First-principles data

Within PBEsol, orthorhombic BPdPt₂ (space group Cmcm) is found to have an elastic Debye temperature θ_D of 269.1 K.
monoclinic Cd₂Na₂Rb₂SeTe₃ (space group Pm) was studied in SevenNet-0 (machine-learned potential), where its elastic Debye temperature θ_D equals 104.0 K.
tetragonal CoFe₃Ti₆Zn₂ (space group I4mm) was studied in PET-OMat-S (machine-learned potential), where its elastic Debye temperature θ_D equals 427.5 K.
Within r²SCAN, orthorhombic AsIn₄PSb₂ (space group Amm2) is found to have an elastic Debye temperature θ_D of 229.0 K.
Within PBEsol, SrMg4Ga2 (space group Cmmm) is found to have an elastic Debye temperature θ_D of 331.6 K.
rhombohedral CaO₆PbSrZr (space group R3) was studied in SevenNet-l3i5 (machine-learned potential), where its elastic Debye temperature θ_D equals 413.0 K.
Nb5TiC6 (space group C2/m) was studied in PBEsol, where its elastic Debye temperature θ_D equals 797.4 K.
monoclinic Cu₅Pd₂ (space group C2/m) was studied in EAM (force field), where its elastic Debye temperature θ_D equals 252.6 K.
orthorhombic Au₂GaLaZn (space group F222) was studied in r²SCAN, where its elastic Debye temperature θ_D equals 146.8 K.
Within r²SCAN, orthorhombic Ag₃Pd₄ (space group Immm) is found to have an elastic Debye temperature θ_D of 274.2 K.
monoclinic Al₁₀Co₄Ir₃NiPt₂ (space group Cm) was studied in MACE-MPA-0 (machine-learned potential), where its elastic Debye temperature θ_D equals 379.1 K.
cubic CdCsF₆LiRb (space group F4̄3m) was studied in PBEsol, where its elastic Debye temperature θ_D equals 249.5 K.